Calculated properties

Q: What does r²SCAN+rVV10 give for the reaction Ga-O + NH3 → Ga-NH2 + H-O of one molecule with one Ga-O bond in amorphous phase of Ga2O3 (TS for attack on Ga at one typical site: 2.01 Å bond, Ga with 6 O neighbors, leaving O with 3 Ga neighbors, angles to the bond 112° and 136°) (remark: a learned potential made the glass; other bonds change too; a higher saddle may lie on the way)?
A: The Bader atomic charge Q of the attacked gallium centre is 1.93 e, the Bader charge on the leaving O atom is -1.28 e, the net Bader charge on the reacting molecule's N is -1.45 e and the partial charge (Bader) on the transferred H is 0.57 e.

Q: What does r²SCAN+rVV10 give for the reaction Ga-O + H2O → Ga-OH + H-O of one molecule with one Ga-O bond in amorphous phase of InGaZnO4 (at one 1.87 Å bond picked as typical, with the attacked Ga bonded to 5 O, and the leaving O to 1 Ga, 2 Zn and 1 In at angles of 103°, 106° and 131° to the bond, in the product) (remark: a learned potential made the glass; other bonds change too; the attacked bond doesn't fully break)?
A: The Bader atomic charge Q of the attacked gallium centre is 1.99 e, the Bader charge on the leaving O atom is -1.34 e, the net Bader charge on the reacting molecule's O is -1.33 e and the partial charge (Bader) on the transferred H is 0.65 e.